Relaxed structures from a DFT study of an N vacancy near the interface of amorphous Al2O3 on amorphous Si3N4

They can include metastable forms and reference structures, such as a clean host or a free molecule. Learned potentials proposed many of the starting structures, and made any amorphous part.

A periodic cell (Al52N71O78Si54, charge -1), relaxed in r2SCAN:
255
Lattice="11 0 0 0 11 0 0 0 22.616" pbc="T T T"
N 6.606 2.72 0.12
Si 5.869 1.185 0.182
O 0.095 4.78 0.229
Si 0.867 6.234 0.163
N 10.729 1.956 0.408
N 4.481 4.801 0.39
O 10.996 7.558 0.516
N 0.134 10.249 0.454
Si 10.119 8.921 0.739
Al 2.04 9.969 0.677
N 2.243 3.28 0.802
Si 5.978 4.157 0.78
Al 8.833 2.384 0.944
O 8.682 0.556 1.101
Si 3.155 1.811 1.051
N 1.971 0.668 1.304
N 2.147 6.098 1.271
Si 3.085 4.655 1.374
Si 3.28 7.377 1.399
Si 0.305 0.677 1.535
N 6.767 9.274 1.505
N 8.772 6.029 1.712
N 6.246 0.837 1.808
N 2.777 8.874 1.919
Si 7.538 10.789 2.03
N 4.857 6.916 2.069
N 9.479 8.984 2.289
N 6.422 4.57 2.385
N 4.038 2.084 2.504
N 8.846 3.147 2.681
Si 8.139 4.716 2.692
Si 8.684 7.466 2.682
Si 5.808 8.352 2.659
Si 4.952 0.683 2.871
Si 3.787 9.786 2.995
N 3.598 4.584 3.075
N 10.944 0.307 3.162
Si 5.103 5.423 3.158
N 7.1 7.461 3.378
Si 9.724 10.124 3.626
N 8.13 10.814 3.663
Si 3.319 2.994 3.761
N 1.661 2.49 3.98
N 2.83 10.899 3.963
Si 1.362 0.795 4.107
N 9.512 7.196 4.095
N 0.348 4.895 4.158
Si 8.843 3.071 4.443
N 5.577 0.616 4.483
N 8.403 4.949 4.47
Si 10.157 5.801 4.741
Si 7.214 6.405 4.742
N 5.647 5.67 4.785
Si 7.193 0.413 4.975
Si 0.685 3.528 5
N 10.036 9.482 5.194
N 7.63 2.173 5.267
N 2.548 8.69 5.295
N 4.012 2.737 5.356
N 10.207 2.753 5.503
Si 9.336 7.955 5.645
Si 2.665 10.321 5.562
N 1.157 0.248 5.734
Si 4.833 1.277 5.866
N 7.624 7.429 6.029
N 10.244 6.645 6.269
N 7.181 10.27 6.336
Si 5.144 5.516 6.428
Si 10.9 10.386 6.389
N 1.476 3.669 6.539
N 3.781 0.171 6.612
Si 2.881 7.822 6.612
Si 3.154 3.378 6.713
Si 7.132 2.869 6.792
N 4.605 7.197 6.781
N 9.727 0.464 7.065
N 3.746 4.905 7.071
Si 7.157 8.625 7.107
N 6.011 1.585 7.155
Si 10.021 2.123 7.177
N 6.246 4.35 7.244
N 1.811 6.691 7.401
Si 8.346 10.657 7.538
Si 0.13 6.458 7.648
N 8.773 8.965 7.668
N 0.432 9.377 7.681
N 8.598 2.851 7.796
N 3.212 8.913 8.032
N 3.479 2.447 8.133
Si 3.506 0.742 8.2
Si 0.869 3.861 8.169
Si 2.92 5.759 8.311
Si 4.566 7.919 8.309
N 0.231 2.321 8.495
N 10.69 5.008 8.529
N 6.192 8.374 8.604
Si 10.128 8.826 8.654
Si 1.812 9.596 8.698
Si 6.238 1.075 8.806
N 2.034 0.263 8.858
N 7.592 0.01 9.046
Si 6.017 4.033 9.024
N 10.538 7.304 9.028
N 2.143 4.504 9.119
N 4.755 0.431 9.379
N 6.693 2.518 9.544
Si 8.282 3.219 9.456
N 3.844 6.78 9.457
Si 3.267 3.337 9.614
N 7.488 4.795 9.562
Si 1.169 1.476 9.701
N 4.664 4.232 10.029
Si 10.581 5.966 9.999
N 9.887 9.77 10.001
Si 6.195 8.407 10.333
N 1.565 9.094 10.328
Si 8.362 10.324 10.45
N 2.334 2.373 10.655
Al 3.056 8.075 10.701
N 9.346 3.054 10.797
Si 7.629 5.68 10.914
O 6.3 6.718 10.878
N 4.7 9.063 10.895
N 0.255 0.797 11.004
O 9.236 5.972 11.035
Si 0.268 10.009 10.992
Si 4.585 10.813 10.952
Al 4.533 5.752 11.055
O 0.75 5.925 11.085
N 7.472 9.034 11.234
Si 9.829 1.596 11.574
N 8.628 0.442 11.677
O 3.265 0.046 11.983
O 3.406 6.876 11.976
N 5.67 0.427 12.128
Al 2.647 1.713 12.334
Al 9.259 4.089 12.342
O 7.606 4.906 12.437
O 10.952 9.549 12.462
O 4.95 5.132 12.79
Al 0.969 5.803 12.787
Al 7.338 0.295 12.901
Al 7.275 8.457 13.009
O 3.977 2.745 13.075
O 9.842 2.344 13.174
O 1.983 4.418 13.344
O 10.571 4.73 13.269
Al 5.349 1.759 13.434
Al 4.678 10.249 13.39
O 6.132 7.228 13.491
Al 4.275 7.266 13.486
O 1.429 1.68 13.719
O 1.157 7.189 13.742
Al 6.473 5.468 13.797
O 8.86 8.26 13.815
Al 9.909 9.717 13.752
O 7.078 1.774 13.931
Al 0.603 3.342 13.898
Al 3.673 4.381 13.928
O 6.597 9.849 13.918
O 3.91 8.862 13.973
O 8.728 10.912 14.264
O 4.476 0.597 14.498
Al 8.799 1.717 14.831
O 3.79 6.146 14.758
O 0.257 9.867 14.916
O 7.891 5.942 15.004
Al 0.864 8.207 15.036
Al 0.992 0.532 15.062
O 5.957 4.261 15.12
Al 8.81 7.395 15.399
O 8.76 3.414 15.478
O 3.394 3.663 15.642
Al 7.453 10.27 15.576
O 10.496 1.258 15.71
O 0.571 3.553 15.678
O 10.517 7.398 15.967
O 2.33 0.134 16.122
Al 7.483 4.559 16.138
Al 4.253 0.28 16.218
Al 3.076 6.773 16.205
O 2.169 8.291 16.213
O 8.111 8.766 16.325
O 8.161 0.882 16.44
Al 4.964 3.479 16.498
O 6.025 10.71 16.474
Al 10.082 3.581 16.63
O 1.747 5.683 16.595
Al 1.99 3.932 16.681
O 4.876 1.781 16.91
Al 0.166 6.296 17.196
Al 6.623 1.359 17.314
O 9.802 5.182 17.317
Al 2.333 9.721 17.281
Al 9.914 0.819 17.36
O 6.804 3.242 17.359
O 6.866 5.717 17.407
O 4.174 6.883 17.545
O 3.975 10.134 17.613
O 9.604 2.506 17.957
O 4.511 4.207 18.047
Al 5.893 7.024 18.019
O 9.577 10.197 18.056
Al 8.228 8.96 18.223
O 1.518 3.431 18.312
O 6.391 8.65 18.253
O 0.481 0.82 18.372
O 1.352 9.29 18.634
Al 5.445 10.125 18.609
Al 6.276 4.52 18.748
O 0.794 6.462 18.818
O 8.983 7.452 18.832
O 6.714 0.428 18.855
Al 3.805 6.22 19.239
Al 10.978 10.295 19.299
Al 1.48 1.934 19.423
Al 9.19 5.804 19.432
Al 9.215 3.192 19.499
O 5.55 6.134 19.532
Al 4.021 3.397 19.613
O 7.917 4.51 19.597
O 3.28 1.803 19.688
O 10.357 4.503 19.777
Al 1.133 4.853 19.917
O 3.143 7.708 19.912
Al 1.306 7.831 19.868
O 2.983 4.842 19.955
O 5.7 3.471 20.144
O 8.001 9.459 20.063
O 4.588 10.156 20.168
Al 7.907 0.297 20.295
O 8.142 2.105 20.349
O 10.861 8.783 20.423
O 9.789 0.253 20.47
Al 9.191 8.216 20.632
O 1.4 0.571 20.715
Al 3.359 0.353 20.932
O 1.063 3.186 20.918
O 9.069 6.486 21.129
Al 4.103 8.668 21.137
Al 7.215 3.434 21.151
O 1.169 6.352 21.177
Al 10.933 0.539 21.714
O 5.873 8.082 21.674
O 6.767 0.076 21.804
O 2.845 9.771 21.778
O 8.766 3.785 22.265
O 8.819 8.815 22.328
Al 7.013 9.278 22.301
N 4.201 1.207 22.416
O 6.79 5.371 22.377
O 3.742 7.421 22.421
Si 0.772 3.296 22.566
Al 8.663 5.526 22.563
Al 5.308 6.501 22.552

A periodic cell (Al52N71O78Si54, charge -1), relaxed in r2SCAN:
255
Lattice="11 0 0 0 11 0 0 0 22.616" pbc="T T T"
Si 0.855 6.251 0.136
O 3.93 7.615 0.064
O 0.034 4.805 0.192
Si 5.726 1.109 0.253
N 6.562 2.624 0.299
N 10.684 1.942 0.419
N 4.503 4.897 0.408
O 10.972 7.564 0.469
N 0.126 10.283 0.461
Si 10.122 8.938 0.703
N 2.198 3.336 0.785
Si 5.947 4.158 0.831
Al 2.043 9.958 0.873
Si 3.11 1.885 1.043
Al 8.69 2.334 0.974
O 8.394 0.562 1.14
N 2.151 6.121 1.202
Si 3.086 4.706 1.348
N 1.967 0.711 1.409
N 6.835 9.156 1.37
Si 0.292 0.706 1.517
Si 3.263 7.411 1.552
N 8.864 5.941 1.676
N 5.774 0.414 1.851
Si 6.174 7.644 1.869
Si 7.32 10.667 2.045
N 2.413 8.747 2.169
N 9.523 8.957 2.266
N 6.375 4.655 2.413
N 4.029 2.169 2.481
N 4.591 7.055 2.598
Si 8.804 7.394 2.631
N 8.778 3.13 2.697
Si 8.11 4.723 2.693
N 10.939 0.321 3.138
Si 4.637 0.701 3.115
N 3.537 4.622 3.087
N 7.187 7.311 3.228
Si 5.011 5.49 3.256
Si 9.691 10.138 3.561
N 8.062 10.768 3.629
Si 1.86 8.043 3.715
Si 3.297 3.062 3.753
N 3.112 0.141 3.852
Si 1.461 0.834 3.951
N 1.659 2.532 3.969
N 9.587 7.197 4.069
N 0.348 4.89 4.157
Si 8.85 3.094 4.447
N 5.586 0.654 4.524
N 8.434 4.954 4.479
Si 10.158 5.791 4.741
Si 7.223 6.408 4.683
N 5.701 5.623 4.837
Si 7.207 0.431 4.959
Si 0.687 3.537 5.005
N 10.055 9.51 5.134
N 2.695 8.758 5.156
N 7.656 2.183 5.287
N 4.025 2.798 5.351
Si 2.873 10.462 5.407
N 1.278 0.157 5.542
N 10.217 2.772 5.517
Si 9.36 7.977 5.587
Si 4.886 1.376 5.899
N 7.632 7.506 5.921
N 10.236 6.667 6.263
N 7.218 10.321 6.335
Si 10.974 10.413 6.289
N 1.491 3.702 6.541
Si 5.2 5.525 6.453
N 3.845 0.229 6.603
Si 2.937 7.845 6.551
Si 3.168 3.426 6.711
N 4.626 7.232 6.74
Si 7.178 2.899 6.811
N 9.811 0.478 7.024
N 3.785 4.94 7.078
Si 7.194 8.666 7.058
N 6.044 1.641 7.182
Si 10.048 2.146 7.181
N 6.288 4.373 7.285
N 1.847 6.72 7.293
Si 8.413 10.683 7.51
Si 0.165 6.489 7.609
N 8.812 8.978 7.628
N 0.489 9.407 7.588
N 8.627 2.848 7.828
N 3.231 8.967 7.902
N 3.5 2.491 8.128
Si 3.536 0.789 8.193
Si 0.876 3.906 8.171
Si 2.94 5.811 8.28
Si 4.586 7.972 8.266
N 0.253 2.36 8.502
N 10.7 5.059 8.515
N 6.218 8.404 8.558
Si 10.187 8.863 8.583
Si 1.846 9.637 8.632
N 2.053 0.305 8.816
Si 6.279 1.093 8.811
N 7.646 0.036 9.018
N 10.673 7.372 8.99
Si 6.053 4.043 9.056
N 2.159 4.564 9.103
N 4.784 0.451 9.359
N 3.849 6.848 9.416
Si 8.306 3.222 9.491
N 6.716 2.523 9.584
Si 3.281 3.39 9.605
N 7.525 4.792 9.593
Si 1.198 1.509 9.694
N 9.941 9.812 9.929
N 4.681 4.276 10.025
Si 10.59 6.044 9.98
Si 6.224 8.426 10.293
N 1.621 9.133 10.268
Si 8.409 10.326 10.414
N 2.355 2.415 10.644
Al 3.087 8.109 10.701
N 9.368 3.06 10.833
O 6.315 6.737 10.85
Si 7.68 5.729 10.909
O 9.222 6.197 10.947
N 4.73 9.09 10.851
Si 0.308 10.019 10.95
Si 4.606 10.838 10.936
N 0.297 0.809 11.001
Al 4.57 5.79 11.052
O 0.737 5.937 11.084
N 7.509 9.041 11.189
Si 9.862 1.586 11.575
N 8.669 0.423 11.663
O 3.277 0.076 11.938
O 3.439 6.903 11.961
N 5.692 0.448 12.109
Al 2.669 1.737 12.325
Al 9.235 3.982 12.447
O 7.671 4.951 12.435
O 10.953 9.514 12.397
O 4.971 5.166 12.794
Al 0.956 5.803 12.783
Al 7.364 0.308 12.88
Al 7.307 8.46 12.97
O 3.998 2.771 13.068
O 9.834 2.309 13.193
O 10.578 4.703 13.265
Al 5.364 1.772 13.429
O 2.005 4.448 13.357
Al 4.731 10.253 13.381
O 6.164 7.241 13.474
Al 4.304 7.267 13.489
O 1.445 1.698 13.718
O 1.152 7.194 13.727
Al 9.931 9.716 13.707
Al 6.501 5.482 13.803
O 8.876 8.262 13.804
O 7.1 1.782 13.913
Al 0.653 3.363 13.926
Al 3.702 4.401 13.946
O 3.932 8.874 13.934
O 6.62 9.852 13.87
O 8.747 10.905 14.253
O 4.465 0.607 14.463
O 3.821 6.172 14.784
Al 8.813 1.701 14.852
O 0.281 9.873 14.862
O 7.891 5.941 15.021
Al 0.874 8.209 15.026
Al 0.999 0.539 15.064
O 5.954 4.252 15.104
Al 8.811 7.402 15.398
O 8.765 3.409 15.486
Al 7.473 10.259 15.55
O 3.393 3.674 15.648
O 10.5 1.248 15.723
O 0.571 3.545 15.698
O 10.521 7.413 15.959
O 2.336 0.128 16.119
Al 4.262 0.259 16.188
Al 7.469 4.55 16.154
Al 3.079 6.774 16.237
O 2.178 8.297 16.203
O 8.098 8.761 16.324
O 8.168 0.868 16.445
O 6.031 10.727 16.379
Al 4.962 3.459 16.51
O 1.735 5.686 16.569
Al 10.079 3.576 16.661
Al 1.993 3.941 16.698
O 4.853 1.759 16.897
Al 0.16 6.298 17.183
Al 6.597 1.321 17.291
O 6.78 3.215 17.344
O 9.787 5.195 17.306
Al 2.342 9.72 17.283
Al 9.894 0.815 17.374
O 6.809 5.699 17.413
O 4.118 6.886 17.628
O 3.999 10.106 17.581
O 9.579 2.5 17.985
O 4.491 4.16 18.064
Al 5.858 7.003 18.067
O 9.558 10.185 18.066
Al 8.187 8.969 18.229
O 1.462 3.454 18.318
O 6.353 8.645 18.26
O 0.466 0.812 18.364
O 1.368 9.288 18.64
Al 5.382 10.096 18.685
O 6.667 0.386 18.836
Al 6.242 4.48 18.777
O 0.804 6.465 18.795
O 8.943 7.456 18.839
Al 3.776 6.236 19.336
Al 10.971 10.292 19.299
Al 1.434 1.938 19.421
Al 9.14 5.791 19.416
Al 9.151 3.183 19.536
Al 3.991 3.378 19.638
O 7.885 4.501 19.57
O 5.523 6.088 19.568
O 3.216 1.805 19.68
O 10.317 4.501 19.768
Al 1.095 4.837 19.893
Al 1.286 7.82 19.874
O 2.949 4.825 19.97
O 3.115 7.702 20.057
O 7.966 9.468 20.091
O 5.661 3.433 20.184
O 4.446 10.192 20.179
Al 7.845 0.316 20.305
O 8.043 2.103 20.358
O 10.847 8.784 20.403
O 9.749 0.278 20.46
Al 9.187 8.194 20.62
O 1.359 0.542 20.706
O 0.999 3.162 20.917
Al 3.267 0.372 20.968
O 1.128 6.34 21.147
O 9.048 6.46 21.123
Al 4.078 8.718 21.234
Al 7.133 3.412 21.263
O 5.856 8.139 21.381
Al 10.897 0.538 21.707
O 6.648 0.074 21.796
O 2.857 9.822 21.962
Al 7.017 9.261 22.146
O 6.842 5.131 22.237
O 8.777 3.655 22.26
O 8.848 8.843 22.278
N 4.106 1.309 22.379
Al 8.752 5.408 22.536
Al 5.518 6.569 22.461
Si 0.707 3.307 22.565

A periodic cell (Al52N71O78Si54, charge -1), relaxed in r2SCAN:
255
Lattice="11 0 0 0 11 0 0 0 22.616" pbc="T T T"
O 3.9 7.573 0.068
O 0.048 4.778 0.204
Si 0.844 6.234 0.17
Si 5.705 1.071 0.259
N 6.517 2.599 0.282
N 10.656 1.941 0.399
N 4.468 4.866 0.422
N 0.038 10.283 0.438
O 10.963 7.562 0.489
Si 10.068 8.918 0.689
Al 1.923 9.944 0.713
N 2.189 3.266 0.832
Si 5.92 4.134 0.824
Al 8.675 2.319 0.974
O 8.404 0.536 1.131
Si 3.062 1.782 1.106
N 2.127 6.088 1.26
Si 3.062 4.656 1.377
N 6.804 9.119 1.365
N 1.877 0.632 1.451
Si 0.181 0.702 1.526
N 8.853 5.913 1.637
Si 3.252 7.371 1.581
N 5.828 0.402 1.849
Si 6.173 7.598 1.876
N 2.419 8.771 2.006
Si 7.335 10.622 2.031
N 9.458 8.963 2.246
N 6.364 4.628 2.404
N 3.979 2.008 2.547
N 4.581 7.019 2.625
Si 8.832 7.354 2.607
N 8.771 3.12 2.691
Si 8.102 4.708 2.676
N 10.629 0.484 3.126
N 3.538 4.522 3.096
Si 4.784 0.635 3.162
N 7.225 7.264 3.223
Si 4.993 5.439 3.265
Si 2.308 9.549 3.495
Si 9.603 10.138 3.554
N 7.98 10.705 3.648
Si 3.264 2.954 3.772
Si 1.2 0.6 3.945
N 3.627 10.613 3.942
N 1.658 2.328 3.979
N 9.756 7.173 3.97
N 0.408 4.796 4.132
Si 8.897 3.094 4.442
N 8.472 4.963 4.454
N 5.694 0.887 4.553
Si 10.229 5.741 4.689
Si 7.231 6.38 4.684
N 5.718 5.588 4.834
Si 7.247 0.471 4.992
Si 0.729 3.435 4.998
N 2.497 8.809 5.143
N 10.068 9.523 5.12
N 7.741 2.208 5.334
N 3.998 2.802 5.375
N 10.244 2.757 5.53
Si 9.443 7.939 5.479
Si 2.957 10.477 5.574
N 1.32 0.226 5.661
Si 4.951 1.464 5.941
N 7.704 7.522 5.869
N 10.271 6.635 6.211
N 7.23 10.344 6.349
Si 10.986 10.412 6.315
Si 5.196 5.54 6.445
N 1.5 3.693 6.544
Si 2.866 7.843 6.453
N 3.944 0.29 6.665
Si 3.168 3.443 6.73
N 4.587 7.254 6.655
Si 7.237 2.944 6.829
N 9.813 0.479 7.04
Si 7.24 8.674 7.024
N 3.792 4.956 7.085
N 6.098 1.703 7.221
Si 10.066 2.143 7.195
N 6.309 4.413 7.288
N 1.829 6.716 7.268
Si 8.411 10.697 7.542
Si 0.152 6.481 7.595
N 0.472 9.412 7.614
N 8.788 9.004 7.697
N 3.196 8.994 7.806
N 8.666 2.882 7.854
Si 3.571 0.838 8.242
N 3.521 2.528 8.153
Si 0.883 3.912 8.172
Si 4.562 8.005 8.177
Si 2.933 5.841 8.266
N 0.272 2.364 8.514
N 10.697 5.056 8.513
N 6.199 8.412 8.498
Si 10.178 8.868 8.607
Si 1.846 9.654 8.617
N 2.085 0.319 8.828
Si 6.311 1.146 8.848
N 7.665 0.083 9.05
N 10.657 7.364 8.975
Si 6.075 4.083 9.061
N 2.162 4.592 9.101
N 4.816 0.501 9.39
N 3.845 6.9 9.369
Si 8.332 3.258 9.509
N 6.74 2.574 9.623
Si 3.289 3.43 9.62
N 7.555 4.833 9.586
Si 1.219 1.524 9.704
N 4.693 4.32 10.018
Si 10.593 6.046 9.979
N 9.957 9.81 9.963
Si 6.219 8.447 10.242
N 1.632 9.142 10.254
Si 8.422 10.338 10.427
N 2.369 2.441 10.653
Al 3.105 8.136 10.678
O 6.315 6.759 10.831
N 4.739 9.118 10.825
N 9.386 3.074 10.851
Si 7.69 5.761 10.908
Si 4.623 10.86 10.949
N 0.317 0.824 11.009
Al 4.585 5.826 11.041
O 9.235 6.218 10.965
Si 0.333 10.031 10.959
O 0.739 5.941 11.084
N 7.503 9.049 11.161
Si 9.88 1.597 11.588
N 8.694 0.422 11.689
O 3.287 0.094 11.941
O 3.45 6.931 11.937
N 5.704 0.463 12.125
Al 2.672 1.751 12.334
O 7.666 4.968 12.429
O 0.005 9.54 12.419
Al 9.235 4.002 12.455
O 4.963 5.19 12.788
Al 0.95 5.809 12.784
Al 7.374 0.325 12.893
Al 7.305 8.471 12.946
O 4.005 2.784 13.072
O 9.849 2.325 13.209
O 10.57 4.723 13.28
Al 5.369 1.785 13.441
O 1.996 4.449 13.355
Al 4.742 10.264 13.391
Al 4.304 7.274 13.477
O 6.167 7.252 13.464
O 1.448 1.705 13.73
O 1.16 7.197 13.731
Al 9.934 9.731 13.695
Al 6.495 5.493 13.794
O 8.879 8.272 13.782
O 7.107 1.795 13.927
Al 0.64 3.369 13.933
Al 3.696 4.412 13.94
O 3.941 8.882 13.931
O 6.628 9.857 13.865
O 8.749 10.914 14.264
O 4.462 0.619 14.469
O 3.809 6.179 14.771
Al 8.817 1.708 14.868
O 0.264 9.875 14.881
O 7.888 5.94 15.012
Al 0.862 8.212 15.027
Al 0.994 0.539 15.07
O 5.945 4.253 15.091
Al 8.807 7.405 15.376
O 8.767 3.414 15.505
Al 7.472 10.261 15.547
O 3.385 3.681 15.642
O 10.5 1.257 15.735
O 0.56 3.563 15.705
O 10.512 7.397 15.954
O 2.33 0.123 16.123
Al 7.457 4.545 16.141
Al 4.251 0.257 16.191
Al 3.072 6.778 16.227
O 2.165 8.297 16.207
O 8.094 8.756 16.309
O 6.024 10.729 16.368
O 8.163 0.867 16.455
Al 4.952 3.455 16.503
O 1.736 5.69 16.595
Al 10.077 3.574 16.686
Al 1.99 3.941 16.702
O 4.834 1.756 16.905
Al 0.157 6.302 17.197
Al 6.584 1.314 17.289
O 6.761 3.209 17.331
O 9.787 5.192 17.349
Al 2.333 9.717 17.291
Al 9.889 0.806 17.38
O 6.809 5.688 17.401
O 4.124 6.879 17.606
O 3.993 10.101 17.583
O 9.573 2.488 17.999
O 4.473 4.162 18.053
Al 5.859 6.993 18.053
O 9.557 10.166 18.052
O 6.348 8.635 18.241
Al 8.183 8.956 18.212
O 1.464 3.428 18.313
O 0.462 0.794 18.366
O 1.366 9.278 18.654
Al 5.376 10.078 18.686
O 6.649 0.376 18.832
Al 6.237 4.47 18.767
O 0.77 6.454 18.824
O 8.934 7.441 18.819
Al 3.775 6.205 19.302
Al 10.956 10.274 19.297
Al 1.424 1.929 19.422
Al 9.154 5.761 19.368
O 5.521 6.072 19.548
Al 9.137 3.16 19.554
Al 3.972 3.363 19.618
O 7.881 4.48 19.554
O 3.21 1.782 19.685
O 10.315 4.465 19.789
Al 1.085 4.835 19.929
Al 1.281 7.811 19.892
O 2.938 4.812 19.963
O 3.111 7.664 20.03
O 7.951 9.449 20.072
O 5.641 3.415 20.165
O 4.452 10.165 20.185
Al 7.819 0.293 20.3
O 9.72 0.27 20.435
O 8.015 2.081 20.361
O 10.825 8.769 20.404
Al 9.164 8.164 20.597
O 1.328 0.553 20.719
Al 3.249 0.343 20.948
O 1.023 3.161 20.932
O 9.038 6.43 21.091
O 1.133 6.337 21.18
Al 4.055 8.669 21.217
Al 7.1 3.385 21.255
O 5.828 8.101 21.376
Al 10.847 0.555 21.691
O 6.63 0.043 21.796
O 2.757 9.755 21.84
Al 6.98 9.224 22.144
O 6.802 5.108 22.22
O 8.74 3.638 22.256
O 8.804 8.789 22.261
N 4.058 1.201 22.432
Al 8.7 5.394 22.5
Al 5.481 6.543 22.469
Si 0.715 3.285 22.577
